{"formula": "hydrogen interstitial (H_i) in the vicinity of the monolayer MoS2/a-Al2O3 interface", "case": "depth of 2.4 Å in amorphous Al2O3 from interface 1, 1 O neighbor(s) in charge state +1, 1 H neighbor(s) in charge state -1", "xc": "HSE06+D3(BJ)", "remark": "one site in one model; the defect moves or rebonds away from this site", "total spin magnetisation in charge state -1 [Bohr magnetons]": 0.00, "minimum bond length at the H atom (H–H bond), charge state -1 [angstrom]": 0.747, "net atomic charge on the H atom from IAO population analysis, charge state -1 [e]": -0.01}
{"formula": "SiO2(101) (α-cristobalite) with a surface hydroxyl density of 4.9 nm⁻² in the form of single silanols", "case": "etch step (*O)3Si(OH) + HF(g) + NH3(g) → (*O)2SiF(OH) + *OH + NH3(g) (HF breaking the Si-O back bond, with NH3 as the proton's relay), 1.63 nm² slab cell", "xc": "ωB97M-V//r2SCAN+rVV10 with a CCSD(T) cluster correction", "remark": "r2SCAN+rVV10 missed its lab check on barriers; a barrierless path may exist; a higher saddle may lie on the way; other bonds change too; the saddle covers only a later part of the step", "ΔE‡ relative to the adsorbed state [eV]": 1.00}
{"formula": "t-Hf0.5Zr0.5O2:Lu (P42/nmc) with 6.25% Lu on the cation sublattice and 1.56% charge-compensating V_O on the O sublattice", "case": "coherent with the (001) plane of the polar phase at -2% biaxial strain, in its own most stable orientation, one SQS supercell (Hf15Zr15Lu2O63)", "xc": "HSE06 on r2SCAN+rVV10 geometries", "remark": "not checked against measurements", "ΔE_HOMO relative to the polar Pca2_1 film, aligned at the anions [eV]": -0.02, "ΔE_CBM vs polar Pca21 film (anion alignment) [eV]": 0.73}
{"formula": "one Na adatom on free-standing monolayer 1H-MoS2 with two S vacancies, one per face at the closest possible separation, under 6% biaxial tensile strain", "xc": "RPBE on r2SCAN+rVV10 geometries", "remark": "not checked against measurements; the highest hop lies on one face, not in the crossing", "cross-layer diffusion barrier starting at the landing site [eV]": 1.62}
{"formula": "scission of surface-bound Mo(C6H6)2 into surface-bound Mo(C6H6) and C6H6 on Mo(110)", "xc": "harmonic transition-state theory on optB88-vdW//rev-vdW-DF2", "remark": "the same calculation in rev-vdW-DF2 missed its lab check on barriers; an adsorbate's ring lies on the surface, and has nearly left its metal; the path may rise further; only an estimate, as no saddle converged", "log10(k_rev/s⁻¹) at 300 °C, per site at unit coverages": -17.1}
{"formula": "tetragonal ZrSiO4", "sg": "I41/amd", "case": "interstitial Be (Be_i), in the lowest-energy configuration along its migration path", "xc": "GGA-PBEsol", "remark": "not checked against measurements", "lowest diagonal component of the elastic dipole tensor in its principal axes, for charge state +2 and a Fermi level at the valence band edge (positive if it swells the crystal) [eV]": 3.3, "middle of the three eigenvalues of the elastic dipole P, charge state q = +2, Fermi level pinned at the VBM, P > 0 for expansion [eV]": 5.6, "largest principal elastic dipole component, q = +2, Fermi level referenced to and set at the VBM (positive sign for lattice dilation) [eV]": 6.2}
{"formula": "isolated Cr adatom on clean m-ZrO2(-111)", "xc": "GGA-PBEsol", "remark": "the same calculation in r2SCAN+rVV10 missed its lab check on barriers; assumes that the spin changes freely along the path", "E_d (hopping, easiest direction) [eV]": 1.197}
{"formula": "C diffusion along the coincidence interface of Cu(111) with N-terminated TiN(111)", "case": "matched at 4:3 surface cells, rotated by 30°, TiN strained by -2.4% and -2.4%", "xc": "r²SCAN", "remark": "this method missed its lab check; an idealized interface", "substitutional C energy relative to the most stable C site there [eV]": 0.00, "relative energy of interstitial C, referenced to the most stable C state there [eV]": 0.03}
{"formula": "Ru(0001), with a quarter layer of O in hcp hollows (2×2)", "case": "band of the antisymmetric C-H stretch of CH3 bonded to N (the highest in wavenumber of 3 such; 9 modes per cell) at the reacting site after the step Hf(NMe2)4 → Hf(NMe2)3* + NMe2*, 1.0 nm² per periodic cell", "xc": "GGA-PBEsol", "remark": "not checked against measurements; the product may have lower forms", "infrared intensity per cell for polarization perpendicular to the surface [km/mol]": 9.3}
{"formula": "Ga dangling bond (backed by two As and one O) with Si in place of the Ga near the interface of Al2O3 on cation-terminated In0.5Ga0.5As(001)", "case": "0.3 Å deep in In0.5Ga0.5As, measured from interface 2, its cation-terminated (001) bottom face adjoining Al2O3", "xc": "TASK", "remark": "one site in one model; one charge is only metastable; the same calculation in HSE06 missed its lab check", "(0/-1) charge transition level above the VBM of In0.5Ga0.5As [eV]": 1.39, "(-1/-2) charge transition level above the VBM of In0.5Ga0.5As [eV]": 1.58}
{"formula": "Pt adatom on Zr(0001)", "xc": "r2SCAN+rVV10", "remark": "this method missed its lab check on barriers; the slab's magnetism may be an artefact", "E_d (hopping, easiest direction) [eV]": 0.340}
{"formula": "orthorhombic Si2CN4", "sg": "Aea2", "case": "Cu at the C position (Cu_C)", "xc": "HSE", "remark": "less sure for a partly filled d or f shell; the host's gap may be too narrow; this method missed its lab check", "(2-/1-) level relative to the valence band maximum [eV]": 3.30, "(2-/1-) level's depth below the conduction band minimum [eV]": 2.48}
{"formula": "amorphous In-Ga-Zn oxide (In:Ga:Zn = 5:1:6)", "case": "Zn atom (bonded to 5 O; 3.86 Å from the defect) at an O vacancy (charge 0; the missing O was bonded to 3 In and 1 Zn; nearest metals Zn at 1.6 Å, In at 2.1 Å, In at 2.3 Å, In at 2.8 Å and In at 2.9 Å)", "xc": "HSE06 on r2SCAN geometries", "remark": "such values missed their lab check; a learned potential made the glass", "⁶⁷Zn C_Q [MHz]": 30.4}
{"formula": "SiO2-on-silicon system with (001) substrate orientation", "case": "In on Si's site with added H (charge 0; 3.2 Å into the Si from the interface; nearest its centre are H at 1.0 Å, In at 1.0 Å and Si at 2.3 Å) in a stack", "xc": "PBEsol on HSE06 geometries", "remark": "atoms' shifts narrowly missed their lab check; one small model of the interface", "defect-induced Si 2p core-level binding-energy shift without final-state effects, for an individual atom 3.6 Å from the defect centre [eV]": 0.16, "defect-induced Si 2p core-level binding-energy shift without final-state effects, for an individual atom 3.7 Å from the defect centre [eV]": 0.07, "defect-induced Si 2p core-level binding-energy shift without final-state effects, for an individual atom 3.8 Å from the defect centre [eV]": 0.10, "defect-induced Si 2p core-level binding-energy shift without final-state effects, for an individual atom 3.9 Å from the defect centre [eV]": 0.12, "defect-induced O 1s core-level binding-energy shift without final-state effects, for an individual atom 4.1 Å from the defect centre [eV]": 0.11, "change in Si 2p binding energy on introducing the defect (initial-state model, 2-atom average at 4.3 Å from the defect centre) [eV]": -0.01}
{"formula": "insertion reaction SiH2I2 + SiF2 → SiHF2SiHI2 in the gas phase", "xc": "transition-state theory with Eckart tunneling on CCSD(T)//ωB97X-D3(BJ)", "remark": "the same calculation in ωB97M-V missed its lab check on rates; may be far slower at low pressure; its basis overbinds saddles with such heavy atoms, so the barrier is probably too low", "log10 k at 100 °C (high-pressure limit, k in cm³ molecule⁻¹ s⁻¹)": -29.6, "log10 k at 200 °C (high-pressure limit, k in cm³ molecule⁻¹ s⁻¹)": -26.5, "log10 k at 300 °C (high-pressure limit, k in cm³ molecule⁻¹ s⁻¹)": -24.3, "log10 k at 400 °C (high-pressure limit, k in cm³ molecule⁻¹ s⁻¹)": -22.8}
{"formula": "Si-Br scission by HF2⁻ (aq., Si(SiH3)3-Br cluster for post-halogen-etch Si)", "case": "explicit solvation by 4 further H2O, 1 mol dm⁻³ etchant, by an associative mechanism", "xc": "LC-ωPBE-D3(BJ)/SMD//B3LYP-D4", "remark": "this method missed its lab check; the change with temperature is unreliable; rough, as its top isn't a saddle", "per-bond log10 TST rate (rate in s⁻¹) for 1 M etchant at T = 80 °C": 7.9}